DFT results

1. BaSrMnS$_3$ in Pnma: r2SCAN+rVV10 C11 55.3 GPa, C12 39.3 GPa, C13 33.6 GPa, C22 94.8 GPa, C23 33.3 GPa, C33 84.8 GPa
2. AgTa$_4$Se$_6$S$_2$ in C2/m: r2SCAN+rVV10 number of electrons in occupied 4d states per Ag atom 9.8, DOS-weighted average of E − E$_F$ over occupied Ag 4d states -4.15 eV, number of electrons in occupied 5d states per Ta atom 3.9, number of electrons in occupied 4p states per Se atom 4.4, DOS-weighted average of E − E$_F$ over occupied Se 4p states -3.46 eV, number of electrons in occupied 3p states per S atom 4.4
3. Li$_2$UMo$_2$O$_{10}$ in P$\bar{1}$: r2SCAN mean Bader charge on lithium atoms 0.92 e, mean Bader charge on uranium atoms 3.10 e, mean Bader charge on molybdenum atoms 2.75 e, mean Bader charge on oxygen atoms -1.04 e
4. BaCaS$_2$ in R$\bar{3}$m: r2SCAN+rVV10 average Bader volume of Ba 26.4 Å3, average Bader volume of Ca 14.0 Å3, average Bader volume of S 34.8 Å3
5. MgAuGa in P-62m: r2SCAN E$_f$ -0.45 eV atom⁻¹
6. Y4Bi2PSe in P2/m: r2SCAN+rVV10 volume 26.9 Å³ per atom
7. LaMn$_2$AmO$_6$ in Pmc2$_1$: r2SCAN+U number of electrons in occupied 5d states per La atom 1.2, lanthanum 5d band centre (filled states only, valence band top at zero) -4.18 eV, number of electrons in occupied 4f states per La atom 0.2, lanthanum 4f band centre (filled states only, valence band top at zero) -3.18 eV, number of electrons in occupied 3d states per Mn atom 4.9, manganese 3d band centre (filled states only, valence band top at zero) -4.21 eV
8. TiCoPdSn in I$\bar{4}$m2: r2SCAN volume 15.4 Å³ per atom
9. InGaUCl6 in P-31c: r2SCAN+U depth of the other spin channel's band edge below the valence band maximum 0.50 eV, spin splitting between the conduction band edges 0.92 eV
10. BaLaAg$_2$Sb$_2$ in P$\bar{3}$m1: r2SCAN+rVV10 mean ε2 over 800–2500 nm (interband only, no Drude term) 5.3
11. LiTlZrF$_6$ in P$\bar{3}$1c: r2SCAN energy separation ΔE to the next valence band 0.32 eV
12. C$_9$H$_{11}$BO$_4$ in P$\bar{1}$: r2SCAN+rVV10 electric field gradient V$_{zz}$ at B 2.72 ×10²¹ V/m², EFG asymmetry parameter η at the B site 0.59, magnitude of C$_Q$(B) 2.67 MHz, maximum boron nuclear quadrupole resonance (NQR) frequency 1.41 MHz